Calculated properties

## MoTi5 (P-1), neutral molybdenum vacancy defect, Mo-rich environment, 36 atoms per supercell
rMS-RPBEl results
remark: doubtful: it includes the strain energy of another functional's geometry
formation energy: 2.38 eV

## AlGaHgS3Se (P1), neutral antisite selenium on the mercury sublattice, vs. pure elements, 35 atoms/cell
r2SCAN+rVV10 results
formation energy: 2.04 eV